Computed values

bare Al(110), recoil ejection of Al from the surface, kick along the outward normal to the Al atom, which has 7 Al-Al bonds to the surface and is outermost, 0.90 nm² cell at 0 K, one trajectory after a recoil of 4.102 eV by r2SCAN molecular dynamics -> m(Al) within the atomic spheres at t = 92.94 fs 0.00 Bohr magnetons, m(Al) within the atomic spheres at t = 116.28 fs 0.10 Bohr magnetons